DFT results

crystal; system; theory; remark; transition-state destabilization relative to the clean surface, both energies referenced to the gas (positive = less stable) [eV]
reaction Ru(cymene)(chd)* → Ru(cyclo[CH2CHCHCHCHCH])(cymene)* + H* on Ru(10-15) precovered with 5.9 CO per nm²; 1.69 nm² cell, chd: 1,3-cyclohexadiene, cymene: p-cymene; RPBE//rev-vdW-DF2; the barrier may be too high, as the path starts above the reactants' lowest state; 3.71
reaction Ir(EtCp)(cod)* → Ir(cod)* + (EtCp)* on Ir(211) precovered with 7.7 CO per nm²; 1.82 nm² cell, cod: 1,5-cyclooctadiene; RPBE//rev-vdW-DF2; "the clean surface was searched harder than the layer; DFT didn't follow the whole path; it binds differently on the clean surface"; 2.65
reaction Rh(C2H4)2(acac)* → Rh(CH3C(O)CHC(CH2)O)(C2H4)2* + H* on Rh(111) precovered with 10.2 H per nm²; 1.57 nm² cell, acac: acetylacetonate; RPBE//rev-vdW-DF2; -; 0.44